Computed values

1. 4H-SiC (P6_3mc, hexagonal), Mo_{C}, polytype 4H, h site, charge q = +2, relaxed off-site into a configuration resembling Mo_i–V_C, free-carrier scattering omitted, defect density 1e20/cm³: PBEsol (partly with r2SCAN force constants) + T-matrix and Boltzmann transport (remark: the same calculation in r2SCAN missed its lab check on dopants that give free carriers; from a small supercell, whose images affect the defect strongly) mean phonon-defect scattering rate from the mass change alone (2 THz) 0.92 ns⁻¹, mean phonon-defect scattering rate from the mass change alone (3 THz) 6.8 ns⁻¹, mean phonon-defect scattering rate from the mass change alone (4 THz) 42 ns⁻¹, mean phonon-defect scattering rate from the mass change alone (6 THz) 300 ns⁻¹, mean phonon-defect scattering rate from the mass change alone (8 THz) 77 ns⁻¹, mean phonon-defect scattering rate from the mass change alone (12 THz) 77 ns⁻¹